DFT results

formation of [Pt(NH3)(OH)4(H2O)] and H2O from [Pt(OH)4(H2O)2] and NH3 in aqueous solution by ωB97M-V/SMD//B3LYP-D4 with no outer waters (remark: not checked against measurements, and ωB97M-V/SMD's mean absolute error on binding constants is 9.3 log units) -> log10 of the equilibrium constant at 25 °C 12.9, standard Gibbs energy of reaction at 25 °C -73.8 kJ/mol